At the r2SCAN level, AgCd₂GaS₄ (space group No. 121) shows an electron effective mass in the ab plane of 0.18 m_0 and a m_e*[001] of 0.17 m_0.

At the r2SCAN level, Y₄SnC₂S (space group No. 187) shows a bare Drude plasma energy of 3.27 eV, a smallest principal Drude plasma energy ħω_p of 0.22 eV, a lowest bulk plasmon energy of 0.88 eV, a threshold photon energy ħω_ib for interband absorption of 0.87 eV, a spectral width of the transmission window above the plasmon of 0.00 eV and an opaque-surface solar absorptance α_sol of 58 %.

At the r2SCAN level, TaW₃ (space group No. 63) shows a NN Ta–W separation of 2.76 Å and a nearest-neighbour W–W distance of 2.76 Å.

According to r2SCAN, MgNi2As (space group Cmcm) has an interband ε_2 at 0.5 eV of 34, an interband ε_2 at 0.75 eV of 25, an interband ε_2 at 1 eV of 27, an interband ε_2 at 1.25 eV of 28, an interband ε_2 at 1.5 eV of 21 and an interband ε_2 at 2 eV of 15.

According to r2SCAN+rVV10 shifted to the HSE06 gap, Tl₂PdI₂Cl₄ (space group No. 12) has a refractive index at 589 nm in a direction 54° from the a axis of 1.74, a n(589 nm) at 14° from c of 2.62 and a refractive index along the b axis at 589 nm of 2.62.

At the r2SCAN level, Ca₂La₃Si₃O₁₃ (space group No. 176) shows a computed lowest direct bandgap of 0.33 eV.

At the r2SCAN level, TmNi2Si2 (space group I4/mmm) shows a NN Ni–Si separation of 2.28 Å and a NN Tm–Si separation of 3.01 Å.

According to r2SCAN, Zr₅CAs₃ (space group No. 193) has an electric field gradient V_zz at C of -0.73 ×10²¹ V/m², an EFG asymmetry parameter η at the C site of 0.00, an electric field gradient V_zz at As of 8.15 ×10²¹ V/m², an EFG asymmetry parameter η at the As site of 0.69, a magnitude of C_Q(As) of 61.3 MHz and a maximum arsenic nuclear quadrupole resonance (NQR) frequency of 33.0 MHz.

According to r2SCAN, Ba3NpO6 (space group C2/m) has a m*_DOS (electrons) of 16 m_0, an electron effective density of states (Nc) at room temperature of 1.6e+21 cm⁻³, an energy separation to the next conduction band of the same spin of 0.00 eV, a density of states effective mass of holes of 35 m_0, an effective valence band density of states (300 K) of 5.1e+21 cm⁻³ and an energy separation to the next valence band of the same spin of 0.61 eV.

At the HSE06 level, CaB2S4 (space group Cc) shows a computed lowest direct bandgap of 3.84 eV and a computed electronic band gap E_g with SOC included of 3.55 eV.

According to r2SCAN, Sc₇Ir₂Te₂ (space group No. 44) has a resistivity × MFP, worst axis of 226 ×10⁻¹⁶ Ω m².

According to r2SCAN, Cu2PSe4 (space group I-42m) has a bare Drude plasma energy of 2.40 eV, a lowest bulk plasmon energy of 18.37 eV, an opaque-surface solar absorptance α_sol of 72 %, a VLT (10 nm film) of 66 %, a bandwidth of hyperbolic dispersion of 0.00 eV and an average interband contribution to Im(ε) in the 800–2500 nm range of 3.9.